compound & symmetry & case & method & γ$_{surf}$ [J/m²] \\
\hline
rutile SnO2 & P42/mnm & (001) surface, 8.1 Å film & DFT-PBE & 1.84 \\